Simulation summary

* orthorhombic CsCuSc2Se4 (Cmcm, No. 63): r²SCAN+rVV10 ρ 5.12 g/cm^3, ΔE vs. competing phases 64 meV atom⁻¹, cohesion energy 4.57 eV per atom
* cubic OPb (P213, No. 198): r2SCAN meta-GGA ρ 9.39 g/cm^3, ΔE vs. competing phases 60 meV atom⁻¹, cohesion energy 4.02 eV per atom [expt.: OPb (phase not stated): density 9.3 g/cm³, cohesive energy 662 kJ/mol (heats of formation)]
* Sc11Tl2B20 (P-6m2): r2SCAN meta-GGA ρ 4.98 g/cm^3, ΔE vs. competing phases 24 meV atom⁻¹, cohesion energy 6.04 eV per atom, density of states at the Fermi energy 0.35 per eV per atom
* orthorhombic Hf3NiPt2Sn3 (Imm2, No. 44): r2SCAN meta-GGA ρ 12.08 g/cm^3, ΔE vs. competing phases 14 meV atom⁻¹, cohesion energy 5.92 eV per atom
* hexagonal AgAsO3 (P6322, No. 182): r2SCAN meta-GGA ρ 6.43 g/cm^3, ΔE vs. competing phases -26 meV atom⁻¹, cohesion energy 3.81 eV per atom
* dimorphite (As4S3) (Pnma): r²SCAN+rVV10 ρ 3.60 g/cm^3, ΔE vs. competing phases 16 meV atom⁻¹, cohesion energy 3.19 eV per atom [expt.: density 3.55 g/cm³ (α-dimorphite, directly measured density)]
* rhombohedral B8ClHfN2Sc6 (R3m, No. 160): r2SCAN meta-GGA ρ 4.96 g/cm^3, ΔE vs. competing phases 40 meV atom⁻¹, cohesion energy 6.33 eV per atom, density of states at the Fermi energy 0.29 per eV per atom
* Ir2Zn2B (Immm): BEEF-vdW ρ 12.61 g/cm^3, ΔE vs. competing phases 15 meV atom⁻¹, density of states at the Fermi energy 0.22 per eV per atom
* cubic Ta7W (Im-3m, No. 229): r²SCAN+rVV10 ρ 17.18 g/cm^3, ΔE vs. competing phases 19 meV atom⁻¹, cohesion energy 8.36 eV per atom, density of states at the Fermi energy 1.10 per eV per atom
* cubic Gd4Si3 (I-43d, No. 220): r²SCAN+rVV10 ρ 6.87 g/cm^3, cohesion energy 5.27 eV per atom, density of states at the Fermi energy 0.071 per eV per atom
* Zr2CuSi2PSe (P4/nmm): r²SCAN+rVV10 ρ 5.90 g/cm^3, ΔE vs. competing phases 6 meV atom⁻¹, cohesion energy 5.56 eV per atom, density of states at the Fermi energy 0.12 per eV per atom
* Rb2NbO3 (C2/m): r2SCAN meta-GGA ρ 4.69 g/cm^3, ΔE vs. competing phases 77 meV atom⁻¹, cohesion energy 5.01 eV per atom